First-principles data

1. KIBr (C2/m): DFT-PBEsol static k value 6
2. Mg2Zn3Se3Te2 (Cm): DFT (r2SCAN) static k value 9